According to r²SCAN, cubic TiAuF6 (Fm-3m, cubic) (on the lattice of HfAuF6) has a mean distance to the nearest neighbour of 1.956 Å and a mean distance from the Ti site to its 6 nearest neighbours of 1.902 Å.

According to TM, rhombohedral MnFe (R-3m, rhombohedral) has a magnetic moment of 0.74 μB/atom.

At the HSE06+D3(BJ) level, laitakarite (Bi4Se3) (-2% biaxial strain in the (10-10) plane) shows a calculated band gap of 0.00 eV.

According to rev-vdW-DF2, monoclinic ZnAl2SiN4 (Pm, monoclinic) has a calculated smallest direct gap of 2.596 eV.